Computed values

Formula & Symmetry & System & Method & Remark & Surface energy [J/m²] \\
\hline
CoNiInSb & P21 & (001) surface plane, 15.3 Å slab & PBEsol & - & 0.70 \\
CaCu3 & R-3m & (11-20) surface plane, 8.2 Å slab & optB88-vdW & - & 1.38 \\
BaMgBiF & P4/nmm & (100) surface, 9.3 Å film & PBEsol & - & 0.60 \\
RbHoS2 & R-3m & (11-20) surface plane, 6.0 Å slab & r2SCAN & not the ground state & 0.75 \\
BaAgF6 & C2/m & (010) surface, 3.8 Å film & SevenNet-0 (machine-learned potential) & doubtful & 0.17 \\
Ca2SiS4 & Fddd & (010) surface plane, 11.9 Å slab & PBEsol+D3(BJ)-ATM & - & 0.92 \\
CsK2AsO4 & I-42m & (100) surface plane, 12.7 Å slab & HSE06 & - & 0.30 \\
SrMnGe & P4/nmm & (100) surface plane, 7.9 Å slab & HSE12 & doubtful: it includes the strain energy of another functional's geometry & 1.28 \\
MgLu2Ge2 & P4/mbm & (100) surface plane, 7.1 Å slab & HSE06 & doubtful: it includes the strain energy of another functional's geometry & 1.46 \\
CuCd2GaS4 & Cm & (010) surface plane, 5.8 Å slab & LDA & doubtful: it includes the strain energy of another functional's geometry & 0.52 \\
BaCdS2 & Pnma & (001) surface plane, 13.8 Å slab & HISS & doubtful: it includes the strain energy of another functional's geometry & 0.51 \\
SrYAgSSe2 & Cmcm & (110) surface, 3.9 Å film & r²SCAN+rVV10 & - & 0.87 \\
HfWO4 & Cmmm & (100) surface plane, 10.2 Å slab & r2SCAN & - & 1.20 \\
Co3Ni8 & C2/m & (100) surface, 3.8 Å film & HSE06 & doubtful: it includes the strain energy of another functional's geometry & 1.78 \\
La3Al3Si & Imm2 & (010) surface plane, 11.0 Å slab & PET-MAD-S 1.6 (machine-learned potential) & - & 1.18 \\
SnAs & P63/mmc & (10-10) surface plane, 3.4 Å slab & r²SCAN+D3(BJ) & - & 0.72 \\
InAlBP3 & Imm2 & (010) surface plane, 7.4 Å slab & PBEsol & - & 0.77 \\
Pb4CdTe5 & C2/m & (100) surface plane, 15.4 Å slab & r2SCAN & - & 0.36 \\
MnCoZn2 & I4/mmm & (100) surface, 3.6 Å film & SOGGA & doubtful: it includes the strain energy of another functional's geometry & 1.95 \\
Ir2ZnAl & Fm-3m & (110) surface plane, 12.7 Å slab & r2SCAN & - & 2.33 \\
NbW2Mo4 & Fmmm & (110) surface plane, 6.4 Å slab & HSE06 & doubtful: it includes the strain energy of another functional's geometry & 3.59 \\
TiNbMnRu & F-43m & (110) surface plane, 4.3 Å slab & PBEsol & - & 2.68 \\
BaPtPdIn2 & P4/nmm & (100) surface plane, 9.5 Å slab & r2SCAN & doubtful: the cells may differ in a second way, such as a distortion that only some of them made, so their differences needn't come from the stated change & 0.75 \\
Co2Ga2Sn & P-3m1 & (0001) surface plane, 14.6 Å slab & PBEsol & - & 1.62 \\
VWTaC3 & P3m1 & (11-20) surface plane, 7.6 Å slab & HISS+SOC & doubtful: it includes the strain energy of another functional's geometry & 2.94 \\
Al2NP & Pmc21 & (110) surface, 15.1 Å film & r²SCAN+D3(BJ)-ATM & - & 1.08 \\
GaAl4N5 & I-4 & (100) surface plane, 13.9 Å slab & LAK & doubtful: it includes the strain energy of another functional's geometry & 4.34 \\
Pd3Ni3Ge2Si & P-62m & (10-10) surface plane, 5.4 Å slab & HSE06 & doubtful: it includes the strain energy of another functional's geometry & 1.60 \\
InSnSb & P3m1 & (11-20) surface plane, 8.6 Å slab & HSE06 & doubtful: it includes the strain energy of another functional's geometry & 0.36 \\
Sc3Ir2Ga4 & C2/m & (110) surface, 7.8 Å film & SOGGA & doubtful: it includes the strain energy of another functional's geometry & 1.82 \\
Sc2AuGa3 & P3m1 & (11-20) surface plane, 6.5 Å slab & AM05 & doubtful: it includes the strain energy of another functional's geometry & 1.52 \\
Ca2RuSi2 & C2/m & (010) surface plane, 8.5 Å slab & PET-OMAD-S (machine-learned potential) & - & 1.20 \\